Compound, Case, Method, Remark, Electron barrier shift (positive for an increase in effective work function) [eV]
substitutional H at the O site in orthorhombic Hf0.5Zr0.5O2 between TiN(111) electrodes with an excess of 5.6 O per nm², "1.9 Å from the outermost atomic plane of the electrode at interface 1, coordinated by 2 Hf and 3 Ti, 6.3×10¹³ cm⁻²", hybrid DFT (HSE06), one site in one model; run without spin; only its sign was checked against measurements, 0.17
an O vacancy in a stack of amorphous SiO2 between TiN(001) electrodes with 1.7 more O per nm², "2.0 Å from the electrode's outer plane at interface 1, at a site bonded to 2 Si + 1 Ti, 8.6×10¹³ per cm²", hybrid DFT (HSE06), one site in one model; only its sign was checked against measurements, 0.03
O_N substitution in the TiN(001)/amorphous ZrO2/TiN(001) sandwich containing 5.2 extra O per nm², "depth in electrode 4.3 Å (from interface 1), coordination 6 Ti, sheet density 8.6×10¹³ cm⁻²", hybrid DFT (HSE06), one site in one model; only its sign was checked against measurements, 0.00
Ti vacancy in a stack of monoclinic HfO2(010) between TiN(001) electrodes, "topmost electrode plane facing the oxide at interface 1, 5 N + 1 O ligands, N_s = 9.4×10¹³ cm⁻²", DFT (PBEsol), one site in one model; only its sign was checked against measurements, 0.39
Al on Hf's site in a stack of monoclinic HfO2(001) between TaN(001) electrodes, "3.2 Å from the electrode's outer plane at interface 1, in the monoclinic HfO2, at a site bonded to 1 N + 6 O, 7.5×10¹³ per cm²", LAK, one site in one model; the defect moves or rebonds away from this site; includes another atom's leaving its site; includes a wider rearrangement of the stack; only its sign was checked against measurements, 0.09
N_O in the Mo(110)–m-HfO2(010)–Mo(110) capacitor stack, "1.4 Å from the outermost atomic plane of the electrode at interface 1, coordinated by 2 Hf and 2 Mo, 9.4×10¹³ cm⁻²", LAK, one site in one model; only its sign was checked against measurements, 0.08
a Mo vacancy in a stack of amorphous Al2O3 between Mo(110) electrodes, "4.4 Å inside the electrode from interface 1, at a site bonded to 14 Mo, 8.9×10¹³ per cm²", DFT (PBEsol), one site in one model; only its sign was checked against measurements, 0.05
interstitially incorporated nitrogen in a W(001)/Hf0.5Zr0.5O2 (orthorhombic)/W(001) trilayer, "1.5 Å from the outermost atomic plane of the electrode at interface 1, 7.5×10¹³ cm⁻²", DFT (PBEsol), one site in one model; another form of the defect shifts it differently; the oxide holds a little charge at the Fermi level; only its sign was checked against measurements, -0.08
interstitial O in a stack of amorphous HfO2 between Pt(111) electrodes, "2.9 Å inside the electrode from interface 1, 9.9×10¹³ per cm²", hybrid DFT (HSE06), one site in one model; run without spin; only its sign was checked against measurements, -0.01
V_O in a Ti3AlC(001)-electrode stack of amorphous HfO2, "distance to the outermost electrode plane 3.8 Å, interface 1, in am-HfO2, coordination 4 Hf, sheet density 7.2×10¹³ cm⁻²", DFT (r2SCAN), one site in one model; the oxide holds a little charge at the Fermi level; only its sign was checked against measurements, 0.02